First-principles data

Q: What does ωB97X-D3(BJ) give for the transition state of the gas-phase ligand exchange Ir(CH2CHCHCH2)Cp + AlH3 → IrH(CH2CHCHCH2) + AlH2Cp (step 1 of 2 on the singlet surface)?
A: The Ir-C distance (bond that the reaction breaks) is 2.17 Å, the Ir-C Mayer bond order (bond that the reaction breaks) is 1.51, the Al-H distance (bond that the reaction breaks) is 1.61 Å, the Al-H Mayer bond order (bond that the reaction breaks) is 0.80, the Ir-H distance (bond that the reaction forms) is 2.36 Å and the Ir-H Mayer bond order (bond that the reaction forms) is 0.13.

Q: What does ωB97X-D3(BJ) give for the transition state of the gas-phase ligand exchange Ir(EtCp)(chd) + Al(CH3)3 → Ir(CH3)(chd) + Al(EtCp)(CH3)2 (singlet path, step 1 of 2; chd: 1,3-cyclohexadiene)?
A: The Ir-C distance (bond that the reaction breaks) is 2.18 Å, the Ir-C Mayer bond order (bond that the reaction breaks) is 1.36, the Al-C distance (bond that the reaction breaks) is 2.00 Å, the Al-C Mayer bond order (bond that the reaction breaks) is 0.94, the Ir-C distance (bond that the reaction forms) is 2.77 Å and the Ir-C Mayer bond order (bond that the reaction forms) is 0.16.